{"formula": "orthorhombic CoV11", "sg": "Immm, No. 71", "xc": "DFT-r2SCAN", "lattice constant a [Å]": 4.242, "lattice constant b [Å]": 5.921, "lattice constant c [Å]": 12.31, "density [g/cm³]": 6.652, "mean distance to the nearest neighbour [Å]": 2.516}
{"formula": "orthorhombic Br2I2K2Te", "sg": "Fmmm, No. 69", "xc": "DFT-HSE06", "lattice constant a [Å]": 8.965, "lattice constant b [Å]": 10.51, "lattice constant c [Å]": 12.20, "density [g/cm³]": 3.578, "mean distance to the nearest neighbour [Å]": 3.016}
{"formula": "orthorhombic ordered Cd0.25Hg0.75Te", "sg": "Amm2, No. 38", "xc": "DFT-r2SCAN", "lattice constant a [Å]": 4.651, "lattice constant b [Å]": 9.293, "lattice constant c [Å]": 13.14, "density [g/cm³]": 7.160, "mean distance to the nearest neighbour [Å]": 2.844}
{"formula": "monoclinic Al3GaN3P", "sg": "Pm, No. 6", "xc": "DFT-r2SCAN", "lattice constant a [Å]": 5.363, "lattice constant b [Å]": 3.297, "lattice constant c [Å]": 5.738, "density [g/cm³]": 3.661, "mean distance to the nearest neighbour [Å]": 1.957}